{"compound": "Sn9Si", "space_group": "R3m", "system": "biaxially strained by +2% in the (0001) plane", "method": "DFT-PBEsol", "lowest optical phonon at the zone centre (negative if imaginary) [cm⁻¹]": 25.93}
{"compound": "TaNbSi3As", "space_group": "Cm", "system": "at the lattice parameters of TaNbAsP3", "method": "DFT-PBEsol", "remark": "without LO-TO splitting", "top optical phonon [cm⁻¹]": 407}
{"compound": "Au3CuAg2", "space_group": "C2/m", "method": "HSE12s+SOC", "density of states within about 0.2 eV of the Fermi level [states/eV per atom]": 0.209}
{"compound": "LiBiS2", "space_group": "R-3m", "method": "r2SCAN+D4", "lowest optical phonon at the zone centre (negative if imaginary) [cm⁻¹]": -101.8, "mean electronic relative permittivity": 6.534, "long-wavelength refractive index (mean over directions)": 2.556, "birefringence (extraordinary less ordinary index)": -0.842}
{"compound": "K3RbLi2Bi2", "space_group": "Pm", "method": "HISS", "volume [Å³ per atom]": 38.6}
{"compound": "TiSi4C5", "space_group": "Imm2", "method": "GFN1-xTB (tight binding)", "remark": "doubtful", "mean electron mass [electron masses]": 4.92}
{"compound": "K2ZrTaO6", "space_group": "Fm-3m", "method": "DFT-r2SCAN", "density [g/cm³]": 5.429, "mean distance to the nearest neighbour [Å]": 2.179, "lattice constant a [Å]": 8.174, "mean distance from the Zr site to its 6 nearest neighbours [Å]": 2.099}
{"compound": "SiGeO4", "space_group": "Cc", "system": "+1.6% biaxial strain in the (001) plane", "method": "rev-vdW-DF2", "calculated smallest direct gap [eV]": 4.562}